crystal; case; theory; remark; result
Co at the Σ7 (321)[-111] symmetric tilt grain boundary in fcc Cu; substituting on the most compressed Cu site, one solute atom per 0.96 nm²; DFT (r2SCAN); this method missed its lab check; segregation energy from a substitutional site in bulk Cu (negative if bound) 0.16 eV
non-crystalline In-Zn oxide of metal composition In:Zn = 1:3; "Zn atom (bonded to 4 O; 3.40 Å from the defect) (the lower in coupling of 2 such) at an O vacancy (charge 0; the missing O was bonded to 1 In and 3 Zn; nearest metals Zn at 1.6 Å, Zn at 1.8 Å, In at 1.9 Å, Zn at 3.1 Å and Zn at 3.2 Å)"; HSE06 on r2SCAN geometries; "such values missed their lab check; a learned potential made the glass; it may ionize in a larger cell"; quadrupole coupling C_Q of ⁶⁷Zn 16.9 MHz